Computed values

[rev-vdW-DF2] decomposition of surface-bound SiHF3 to surface-bound SiF3 and hydrogen adatom on Rh(211) (remark: not checked against measurements): ΔE_rxn (species adsorbed separately) = -1.46 eV
[r2SCAN+rVV10] TiO2 (rutile phase, 8-f.u. supercell, 1 Ti replaced with Hf), (101) film clamped to the lattice of RuO2, space group P-1, the ideal rutile cell's axes (remark: this method missed its lab check; for one orientation of the dopants; r2SCAN+rVV10 missed a lab check of how strain shifts anatase's soft mode; undoped rutile TiO2 comes out much too soft): soft-mode frequency (E ∥ a) = 43 cm^-1, frequency of the soft mode polarized along b = 43 cm^-1, soft-mode frequency along the c axis = 43 cm^-1, Δε_soft/ε_ion along a = 0.57, Δε_soft/ε_ion along b = 0.46, Δε_soft/ε_ion along c = 0.28
[LC-ωPBE-D3(BJ)/SMD//B3LYP-D4] W–O bond cleavage in WO2(OH)-OWO2OH (a cluster model of WO3) by OH⁻ in aqueous solution, 3 further explicit waters, etchant at 1 mol/L, hydrolysis (remark: this method missed its lab check; includes the metal's uptake of water; the metal may hold too few waters; forms with a further bridge, which can be much lower, were left out): G_rel of the reactant complex (RC) at 25 °C, with the infinitely separated reactants set to zero = -115.1 kJ/mol, activation free energy ΔG‡ for breaking the W-O bond at 25 °C (referenced to infinitely separated reactants) = -68.1 kJ/mol, free energy of the product complex with respect to the isolated reactants at 25 °C = -76.6 kJ/mol
[optB88-vdW//rev-vdW-DF2] the reaction TiCl4(g) + 5/2 SiHCl3(g) + 3/2 H2(g) → TiSi(s) + 3/2 SiCl4(g) + 11/2 HCl(g) (remark: this method missed its lab check, putting depositions too far uphill): reaction energy from total electronic energies = 4.83 eV, reaction free energy at 200 °C with each gas at 1 bar = 3.69 eV, reaction free energy at 300 °C with each gas at 1 bar = 3.46 eV, reaction free energy at 400 °C with each gas at 1 bar = 3.23 eV
[DFT-r2SCAN] 4H-SiC (P63mc) with Sn on 1.56% of the C sites (7.6×10²⁰ cm⁻³), periodic array of neutral dopants, site beside 4 Si (hexagonal), at the undoped r2SCAN lattice, site symmetry 3m, no spin-orbit coupling (remark: not checked against measurements; another form is close in energy, and other methods may prefer it; other states lie between the host-like edges): calculated HOMO–LUMO gap of the doped supercell over the sampled k-points = 1.460 eV
[optB88-vdW//rev-vdW-DF2] CH3CHCH2 on Al-terminated RuAl(100) (remark: the same calculation in rev-vdW-DF2 missed its lab check on binding energies): ΔG_ads (harmonic approximation, 200 °C, 10 Pa) = 0.30 eV, ΔG_ads (harmonic approximation, 300 °C, 10 Pa) = 0.56 eV, ΔG_ads (harmonic approximation, 400 °C, 10 Pa) = 0.82 eV
[optB88-vdW//r2SCAN+rVV10] pristine Ru(0001), reaction HfCl4 → HfCl3* + Cl* at a full inhibitor layer of trimethylamine (bound by NMe3 → C3H8N* + ½ H2; 3.2 per nm²), 1.57 nm² cell (remark: not checked against measurements; the inhibitors move aside, over an unknown barrier; the top may be a constrained point on the way into the layer): transition-state level, with the zero of energy at the separated reactants = -0.45 eV, change in transition-state energy due to the inhibitor (inhibited − uninhibited, most favorable site on each) = 1.80 eV
[DFT-r2SCAN] low-density a-InGaZnO4 model with ρ = 5.24 g·cm⁻³, In atom (bonded to 5 O; 2.75 Å from the defect) at interstitial H (charge +1; as a hydroxyl; nearest metals Zn at 2.5 Å, Zn at 2.6 Å, Zn at 2.6 Å, In at 2.7 Å and In at 3.2 Å) (remark: such values missed their lab check, which had only other elements; a learned potential made the glass; includes a lasting rearrangement of the glass): ¹¹⁵In quadrupole coupling C_Q (eQV_zz/h) = 239 MHz, EFG asymmetry parameter η = 0.57
[ωB97M(2)//PBE0-D3(BJ)] the gas-phase reaction Zr(OtBu)4 + H2S → Zr(OtBu)3(SH) + tBuOH (remark: not checked against measurements): heat of reaction at 298 K (ΔH, negative if exothermic) = 38.8 kJ/mol
[PBEsol on r2SCAN geometries] CuAl2 (I4/mcm), Ti on Al's site (remark: not checked against measurements): solution energy of Ti relative to bulk Ti and bulk Al = -0.19 eV
[LDA on rescaled PBEsol geometries] NiSi2, A step (close-packed, with a square microfacet) on the (111) surface, fluorite structure, unreconstructed, terrace ending in a whole Si-Ni-Si layer, one layer high, from the vicinal (112) surface with terraces 8.8 Å wide, third lowest-energy edge termination in PBEsol at midway chemical potentials, whose least coordinated atom is Ni with 4 neighbours, with 1 fewer Si atom per period than the crystal and its terraces would have (remark: the same calculation in r2SCAN+rVV10 missed its lab check): step formation energy per period at chemical potentials midway between the elemental limits = 1111 meV, step line energy at the midpoint of the chemical potential range bounded by the pure elements = 292.9 meV/Å, step formation energy per period in the Ni-rich limit (μ_Ni of pure Ni) = 766 meV, step formation energy per period in the Si-rich limit (μ_Si of pure Si) = 1456 meV
[r2SCAN+rVV10//rev-vdW-DF2] C2H4 adsorbate on Ir(211) (remark: the same calculation in rev-vdW-DF2 missed its lab check): adsorption energy E_ads (negative = bound) = -2.26 eV, E_f (vs. CH4(g), H2(g)) = 0.35 eV
[B2GP-PLYP-D3(BJ)//ωB97X-D3(BJ)] dissociative electron attachment to gas-phase GeF2I2 yielding GeFI2⁻ + F (remark: not checked against measurements): thermochemical onset at 0 K = 1.22 eV
[r2SCAN-D4//ωB97X-D3(BJ)] the gas-phase ion-pair formation e⁻ + SiMe(OEt)2 → Si(OEt)2⁺ + CH3⁻ + e⁻ (remark: not checked against measurements): thermochemical onset at 0 K = 9.94 eV
[rev-vdW-DF2 on r2SCAN+rVV10 geometries] amorphous SiBCN with 8% H (modelled as Si28B24N54C8H10), one Kr atom, at one cell's bottleneck, in a ring of 5 Si, 4 B, 1 C and 8 N atoms, centred 1.68 Å from the nearest atom of the undisturbed glass, closest contact Kr to H 1.94 Å (remark: not checked against measurements; the glass is a bond-switching model): permeation activation energy E_P (maximum along the most favorable pathway through the glass, measured from the free gas) = 1.22 eV, diffusion barrier (highest point on the lowest-barrier path through the glass, relative to the lowest-energy site) = 1.50 eV
[PW6B95-D3(BJ)//ωB97X-D3(BJ)] gas-phase protolysis CoCp(CO)2 + HCOOH → Co(HCOO)(CO)2 + CpH (remark: the same calculation in ωB97M-V missed its lab check on transition metals' reaction enthalpies): heat of reaction ΔH at 298 K = 61.1 kJ/mol